DFT results

Q: What does transition-state theory on HSE06-D3(BJ)//r2SCAN+rVV10 give for the reaction SiH2Br2(g) → SiH2Br* + Br* (dissociative adsorption; the two halves go to the two atoms of one dimer) at whichever two nearby dimer atoms give the lowest path (bare Si and bare Si) on clean Si(001)-(2×1) surface (2.36 nm² slab cell) (remark: r2SCAN+rVV10 missed its lab check on barriers)?
A: The log10 of the surface reaction rate constant in s⁻¹, starting from the adsorbed state, at 1000 °C is 11.5.

Task: estimate the r2SCAN meta-GGA result for the Mg–Ti complex (Mg<sub>Hf</sub>–Ti<sub>Hf</sub>) in baddeleyite-type hafnium oxide (in the q = 0 charge state) (remark: such values missed their lab check, which had only other elements).
Answer: initial-state Hf 4f core-level binding energy shift relative to the pristine crystal for an atom 4.0 Å from the defect center -0.01 eV, initial-state Hf 4f core-level binding energy shift relative to the pristine crystal for an atom 4.4 Å from the defect center -0.14 eV and initial-state Hf 4f core-level binding energy shift relative to the pristine crystal for an atom 5.1 Å from the defect center 0.37 eV

Task: estimate the harmonic transition-state theory on r2SCAN+rVV10//rev-vdW-DF2 result for the reaction AlH3(N(CH3)3)* → AlH2(N(CH3)3)* + H* on Al/Ir-terminated IrAl(110) precovered with 2.9 PF3 per nm² (1.02 nm² cell) (remark: the same calculation in rev-vdW-DF2 missed its lab check on clean surfaces' barriers; a bond is so stretched that an adsorbate may be little more than its pieces; it may split as it lands; may be too fast, as any rise to the separated fragments isn't counted).
Answer: log10 of the forward rate constant in s⁻¹ at 200 °C 11.4, log10 of the forward rate constant in s⁻¹ at 300 °C 11.7 and log10 of the forward rate constant in s⁻¹ at 400 °C 11.9

Q: What does HISS + one-dimensional multiphonon theory with HSE06 coupling give for the N–vacancy complex (N<sub>C</sub>–V<sub>C</sub>) in 4H-silicon carbide (C_h–C_k site pair, M(q = +2) = 1 μ_B, M(q = +1) = 0 μ_B) (remark: a lower electronic state was found; the pair isn't bound at some charges; the carrier changes its orbital on the way; such values missed their lab check badly, and real capture can be far faster)?
A: The hole capture cross section by direct multiphonon emission at 300 K for the defect in charge state +1 is 7.3e-20 cm².

Q: What does HSE06 hybrid DFT give for the Ge–Mn complex (Ge<sub>Ga</sub>–Mn<sub>Ga</sub>) in α-gallium nitride (lowest-energy structure taken separately for each charge) (remark: it may have changed its form; not checked against measurements)?
A: The ε(+1/0) − E<sub>VBM</sub> at -2% biaxial (001) strain is 1.268 eV.

Task: estimate the r2SCAN + harmonic transition-state theory result for an unsaturated Ga bond with As_2O back-bonds near the interface of Al<sub>2</sub>O<sub>3</sub> on cation-terminated In<sub>0.5</sub>Ga<sub>0.5</sub>As(001) (0.5 Å into the In0.5Ga0.5As from interface 1, the upper cation-terminated (001) face of In0.5Ga0.5As against Al2O3, total charge 0, reaction: Ga-H + HF → Ga-F + H2) (remark: one path at one site in one model; only H's modes are counted, with one too many at the saddle; no tunnelling; not checked against measurements).
Answer: H/D KIE for the forward step at 125 °C 1.4, H/D KIE for the forward step at 400 °C 1.2, KIE (k<sub>H</sub>/k<sub>D</sub>) of the reverse reaction at 125 °C 1.0 and KIE (k<sub>H</sub>/k<sub>D</sub>) of the reverse reaction at 400 °C 1.1

Task: estimate the HSE06 hybrid DFT result for the Zn–vacancy complex (Zn<sub>Ga</sub>–V<sub>O</sub>) in monoclinic gallium oxide (charge 0, spin 1/2, on the O site with 3 Ga at a mean 1.91 Å and the Ga site with 6 O at a mean 2.00 Å, about C1 symmetry, nucleus: O with 3 Ga at 1.85 to 1.91 Å, 3.47 Å from the atom with the most spin) (remark: this charge is never the stable one).
Answer: a<sub>iso</sub>(¹⁷O) -16.3 MHz, anisotropic part b of the ¹⁷O hyperfine interaction (A∥ = a<sub>iso</sub> + 2b) -1.98 MHz, ¹⁷O quadrupole coupling constant 6.95 MHz, quadrupole asymmetry parameter 0.19, integrated spin magnetization in the atom's Voronoi volume 0.018 electrons and integrated s spin density inside the atomic PAW sphere 0.002 electrons

Q: What does ωB97X-D3(BJ) give for the gas-phase protolysis Ti(CH3)2Cp2 + HI → Ti(CH3)Cp2I + CH4?
A: The Ti–I internuclear separation for the new bond in the first-listed product is 2.69 Å, the Mayer bond order of the new Ti-I bond in the first product is 1.02, the q<sub>Hirshfeld</sub>(Ti) in product 1 is 0.29 e, the newly formed H–C bond distance in product 2 is 1.10 Å and the MBO(H–C) for the new bond in the second product is 1.00.

Task: estimate the B3LYP-D4/C-PCM result for the first transition state in the aqueous cleavage of the In-O bond of In(OH)2(H2O)-OGa(OH)2(H2O) (a cluster model of an oxide of In, Ga, Zn or Sn, such as IGZO or ITO) by F⁻ (3 further explicit waters, etchant at 1 mol/L, a path on which the metal first binds the new group; at this point: In-F forms).
Answer: interatomic distance r(In-O) for the bond to the departing group 2.158 Å, length of the partially formed In-F bond 2.850 Å and forming bond–leaving group bond angle 60 deg

Q: What does rev-vdW-DF2 with HSE06 band edges give for Cr replacing Al (Cr<sub>Al</sub>) in cubic Ga<sub>7</sub>AlAs<sub>8</sub> (F-43m) (atomically ordered alloy, each species in equilibrium with its pure elemental phase) (remark: not checked against measurements)?
A: The defect formation energy with E<sub>F</sub> halfway between the VBM and CBM is 2.13 eV and the q minimizing the formation energy E<sub>f</sub>(q) at E<sub>F</sub> = E<sub>g</sub>/2 above the VBM is 0.00 e.

Q: What does HSE06 hybrid DFT give for the Mg–N complex (Mg<sub>B</sub>–N<sub>B</sub>) in h-boron nitride (at the measured lattice, charge +2, spin 1/2, about C1 symmetry, nucleus: Mg with 4 N at 1.94 to 2.11 Å, part of the defect, 1.97 Å from the atom with the most spin)?
A: The ²⁵Mg quadrupolar coupling constant C<sub>Q</sub> is -14.4 MHz, the quadrupole asymmetry parameter is 0.54, the integrated spin magnetization in the atom's Voronoi volume is 0.000 electrons, the integrated s spin density inside the atomic PAW sphere is -0.003 electrons and the d-projected spin magnetization within the atom's PAW sphere is 0.003 electrons.

Task: estimate the transition-state theory on ωB97M-V//PBE0-D3(BJ) result for the gas-phase reaction SiH3Ph → SiH2 + C6H6 (remark: not checked against measurements).
Answer: log10 of the high-pressure-limit unimolecular rate constant k∞ in s⁻¹ at 200 °C -17.9, log10 of the high-pressure-limit unimolecular rate constant k∞ in s⁻¹ at 300 °C -12.4 and log10 of the high-pressure-limit unimolecular rate constant k∞ in s⁻¹ at 400 °C -8.6

Task: estimate the LAK on r2SCAN geometries result for an O atom (bonded to 1 In and 2 Ga; 3.64 Å from the defect) at interstitial H (charge +1; as a hydroxyl; nearest metals Ga at 2.2 Å, Zn at 2.4 Å, Ga at 2.7 Å, In at 2.8 Å and In at 2.9 Å) in amorphous phase of In-Ga-Zn-O with 1:4:1 cation stoichiometry (remark: such values missed their lab check; a learned potential made the glass).
Answer: C_Q (e²qQ/h) of ¹⁷O -4.64 MHz

Q: What does r2SCAN molecular dynamics give for the recoil ejection of H from the surface of clean Cu(111) surface after addition of 9.1 H/nm² (outward normal impulse on an outermost hydrogen atom bound to the surface via 3 copper neighbors, recoil energy 2.72 eV, one trajectory in a 0.66 nm² simulation cell at 0 K)?
A: The force pulling the H atom back toward the surface at 2.44 fs is 1.74 eV/Å, the force pulling the H atom back toward the surface at 5.41 fs is 1.93 eV/Å, the force pulling the H atom back toward the surface at 9.9 fs is 0.77 eV/Å and the force pulling the H atom back toward the surface at 15.67 fs is 0.32 eV/Å.

Task: estimate the r2SCAN meta-GGA result for mode I cleavage on (110) in cubic vanadium (Im-3m) (cleaved between atomic layers spaced 2.11 Å apart) (remark: r2SCAN probably overstates the clean faces' magnetism).
Answer: energy per unit area to pull the two half-crystals rigidly apart by 1.4 Å 3.286 J m-2, energy per unit area to pull the two half-crystals rigidly apart by 1.9 Å 4.173 J m-2, energy per unit area to pull the two half-crystals rigidly apart by 2.6 Å 4.848 J m-2, energy per unit area to pull the two half-crystals rigidly apart by 3.6 Å 5.221 J m-2 and decohesion energy for complete rigid separation 5.354 J m-2

Q: What does r2SCAN meta-GGA give for diffusion of the Co vacancy along the coincidence interface of B20 CoSi(001) with Ru(0001) (CSL-type match of 5:15 surface cells, in-plane rotation 11.6°, Ru strain 2.5% and -1.4%) (remark: this method missed its lab check; an idealized interface; the host has moments that may be an artifact; not relaxed in its magnetic state; the saddle's electronic state is unsure; r2SCAN probably overstates its magnetism; the interface was relaxed in a higher electronic state)?
A: The migration barrier along the easiest direction, referenced to bulk is -1.01 eV and the migration barrier in the easiest direction minus the bulk's, plus the segregation energy is -1.67 eV.